Ca3P3Pt2(010) surface (Cmcm) by RPBE -> adsorption energy of H by RPBE -0.08 eV, adsorption energy of S by RPBE -1.219 eV, adsorption energy of H less that of S by RPBE 1.14 eV
AgPRb2S4 (P-1) by r²SCAN -> magnetic moment 0.0 μB/atom
HfN3Sc2 (C2/m) by r²SCAN -> formation energy -2.2 eV/atom
Nb2Te (C2/m) by r2SCAN+rVV10 -> density 8.32 g/cm³, energy above competing phases 5 meV/atom, cohesive energy 5.69 eV/atom, states at Fermi level 0.49 per eV per atom
Mo8O10Zn(101) surface (I41md) by r2SCAN+rVV10 -> surface energy 2.3 J/m2
KSe8V5 (Cm) by r2SCAN+rVV10 -> density 5.28 g/cm³, energy above competing phases -5 meV/atom, cohesive energy 4.45 eV/atom
CsRh2As2 (I4/mmm), (001) surface by BEEF-vdW, on RPBE's structures -> adsorption energy of H by BEEF-vdW 0.62 eV, adsorption energy of S by BEEF-vdW -0.72 eV, adsorption energy of H less that of S by BEEF-vdW 1.34 eV
Ba2Li6Mg (C2/m) by r2SCAN+rVV10 -> shear modulus 6 GPa, Young's modulus 15 GPa
O7Sc2Ti2 (C2/m) by r2SCAN+D4 -> volume 13 Å³/atom
Sc3Cu4Ge4 (Immm), (011) surface by r²SCAN -> surface energy 1.4 J/m2
delafossite CuRhO2 (R-3m), (01-12) surface by r²SCAN -> adsorption energy of CO by the try's functional -1.95 eV
A15 IrV3(111) surface by r2SCAN+rVV10 -> work function 4.1 eV
Sc2CuSb4 (P-4m2) by r²SCAN (remark: another defect is cheaper) -> energy of the cheapest swap of two unlike atoms 1.51 eV
Cu4BiP10 (R3m), (21-31) surface by r²SCAN (remark: perhaps lowered by a distortion) -> surface energy 0.7 J/m2
CdGe16Hf15 (Cm) by r²SCAN -> density 11.18 g/cm³, energy above competing phases 66 meV/atom, cohesive energy 5.54 eV/atom, states at Fermi level 0.30 per eV per atom
Ni2Si3 (P63/mmc) by r²SCAN -> formation energy -0.4 eV/atom